* Co3Ta3B2P in P-62m: r²SCAN total magnetic moment per atom 0.2 μB per atom
* SnMnCa in P4/nmm: r2SCAN+rVV10 total magnetic moment per atom 0.0 μB per atom
* Fe2CuLi6O10 in P-1: r2SCAN+U total magnetic moment per atom 0.3 μB per atom
* MnCdS2 in R3m: r2SCAN+rVV10 total magnetic moment per atom 0.0 μB per atom
* Os2ReYB2 in Cmmm: BEEF-vdW total magnetic moment per atom 0.0 μB per atom
* Nb2ZrO6 in P42/mnm: GGA-PBE total magnetic moment per atom 0.0 μB per atom
* HgSrOS in P63mc: HSE06 total magnetic moment per atom 0.0 μB per atom
* Ga2Au5Nb in Pbam: r²SCAN total magnetic moment per atom 0.0 μB per atom
* Ga6ZnTi3 in Cmmm: r²SCAN total magnetic moment per atom 0.0 μB per atom
* V2LiF6 in P42/mnm: GGA-PBE total magnetic moment per atom 0.6 μB per atom
* ZnICl in Pmm2: r2SCAN+rVV10 total magnetic moment per atom 0.0 μB per atom
* HfMgF6 in Fm-3m: PBE0 total magnetic moment per atom 0.0 μB per atom
* Pd2IBrCl2 in Pc: r2SCAN+rVV10 total magnetic moment per atom 0.0 μB per atom
* Hf5Cs4O12 in P-3m1: r2SCANh total magnetic moment per atom 0.0 μB per atom
* HgCuK4O4 in Imma: r2SCAN+rVV10 (remark: the magnetic order is undecided) total magnetic moment per atom 0.1 μB per atom
* TaCsCl6 in P63mc: HSEsol total magnetic moment per atom 0.0 μB per atom
* CoNa3O4 in Pmn21: r²SCAN total magnetic moment per atom 0.0 μB per atom
* TlCsF4 in P4/mmm: r2SCAN+rVV10 total magnetic moment per atom 0.0 μB per atom
* Na4O4H2 in Cmce: r2SCAN+rVV10 total magnetic moment per atom 0.0 μB per atom
* PdTlLiF6 in P-31c: r²SCAN total magnetic moment per atom 0.0 μB per atom
* LiRbO in Pnma: r²SCAN total magnetic moment per atom 0.0 μB per atom
* ThRb2O2Cl2 in I4/mmm: HSE06 total magnetic moment per atom 0.0 μB per atom
* AlB2-type HfB2 in P6/mmm: r²SCAN total magnetic moment per atom 0.0 μB per atom
* Ra3Ac2O6 in P-3m1: r²SCAN total magnetic moment per atom 0.0 μB per atom